DFT results

compound  space group  theory  result  measured
spinel cadmium ferrite  Fd-3m  PBEsol+DMFT at 600 K with no U on the anions  photon energy at which an insulator's DMFT absorption coefficient reaches 5 μm⁻¹ 2.7 eV; DMFT-calculated linear absorption coefficient for 633 nm light 1.1 per μm; DMFT reflectance at 633 nm 14 %; E_g (paramagnetic, DMFT optics) 1.3 eV; DMFT solar absorptance of a 200 nm film 22.7 %  band gap 2.3 eV (n-type electrode)
HfV2O6  C2/m  r²SCAN+DMFT at 600 K with no U on the anions  photon energy at which an insulator's DMFT absorption coefficient reaches 5 μm⁻¹ 4.1 eV; DMFT solar absorptance of an insulating film 200 nm thick 47 %; DMFT-calculated linear absorption coefficient for 633 nm light 4.0 per μm; DMFT reflectance at 633 nm 14 %  -
HfVO4  C2/m  r²SCAN+DMFT at 600 K with no U on the anions  photon energy at which an insulator's DMFT absorption coefficient reaches 5 μm⁻¹ 3.8 eV; DMFT solar absorptance of a 200 nm film 26.7 %; DMFT-calculated linear absorption coefficient for 633 nm light 1.1 per μm; DMFT reflectance at 633 nm 13 %  -
La5V2O12  C2  r²SCAN+DMFT at 600 K with no U on the anions  photon energy at which an insulator's DMFT absorption coefficient reaches 5 μm⁻¹ 3.2 eV; DMFT solar absorptance of an insulating film 200 nm thick 13 %; DMFT-calculated linear absorption coefficient for 633 nm light 0.1 per μm; DMFT reflectance at 633 nm 15 %  -
iron(II) oxide (FeO)  C2/c  PBEsol+DMFT at 600 K with no U on the anions  photon energy at which an insulator's DMFT absorption coefficient reaches 5 μm⁻¹ 3.3 eV; DMFT-calculated linear absorption coefficient for 633 nm light 0.3 per μm; DMFT reflectance at 633 nm 14 %; E_g (paramagnetic, DMFT optics) 1.2 eV; DMFT solar absorptance of an insulating film 200 nm thick 11 %  -
Mg3FeO4  C2/m  PBEsol+DMFT at 600 K with no U on the anions  photon energy at which an insulator's DMFT absorption coefficient reaches 5 μm⁻¹ 4.6 eV; DMFT-calculated linear absorption coefficient for 633 nm light 0.0 per μm; DMFT reflectance at 633 nm 10 %; E_g (paramagnetic, DMFT optics) 1.9 eV; DMFT solar absorptance of an insulating film 200 nm thick 1 %  -
post-perovskite ferric oxide  Cmcm  PBEsol+DMFT at 600 K with no U on the anions  photon energy at which an insulator's DMFT absorption coefficient reaches 5 μm⁻¹ 3.2 eV; DMFT-calculated linear absorption coefficient for 633 nm light 0.0 per μm; DMFT reflectance at 633 nm 12 %; E_g (paramagnetic, DMFT optics) 2.6 eV; DMFT solar absorptance of a 200 nm film 6 %  Fe2O3 (hematite, R-3c): band gap 2.2 eV (direct)
Rb2V3O8  P4bm  r²SCAN+DMFT at 600 K with no U on the anions  photon energy at which an insulator's DMFT absorption coefficient reaches 5 μm⁻¹ 1.9 eV; DMFT solar absorptance of an insulating film 200 nm thick 36 %; DMFT-calculated linear absorption coefficient for 633 nm light 5.2 per μm; DMFT reflectance at 633 nm 12 %; E_g (paramagnetic, DMFT optics) 1.2 eV  -
NiAs2O6  P-31m  r²SCAN+DMFT at 600 K with no U on the anions  photon energy at which an insulator's DMFT absorption coefficient reaches 5 μm⁻¹ 4.1 eV; DMFT solar absorptance of an insulating film 200 nm thick 1 %; DMFT-calculated linear absorption coefficient for 633 nm light 0.0 per μm; DMFT reflectance at 633 nm 12 %; paramagnetic gap from the DMFT optics calculation 3.0 eV  -
Bi2FeGaO6  P1  PBEsol+DMFT at 600 K with no U on the anions  photon energy at which an insulator's DMFT absorption coefficient reaches 5 μm⁻¹ 3.0 eV; DMFT-calculated linear absorption coefficient for 633 nm light 0.1 per μm; DMFT reflectance at 633 nm 19 %; E_g (paramagnetic, DMFT optics) 1.3 eV; DMFT solar absorptance of an insulating film 200 nm thick 11 %  -
LiVO(PO4)·2H2O  Cmce  r²SCAN+DMFT at 600 K with no U on the anions  photon energy at which an insulator's DMFT absorption coefficient reaches 5 μm⁻¹ 5.1 eV; DMFT solar absorptance of an insulating film 200 nm thick 4 %; DMFT-calculated linear absorption coefficient for 633 nm light 0.4 per μm; DMFT reflectance at 633 nm 8 %; E_g (paramagnetic, DMFT optics) 1.2 eV  -
ZnNiSi2O6  C2/c  r²SCAN+DMFT at 600 K with no U on the anions  photon energy at which an insulator's DMFT absorption coefficient reaches 5 μm⁻¹ 5.6 eV; DMFT solar absorptance of an insulating film 200 nm thick 0.00 %; DMFT-calculated linear absorption coefficient for 633 nm light 0.0 per μm; DMFT reflectance at 633 nm 7 %; E_g (paramagnetic, DMFT optics) 3.8 eV  -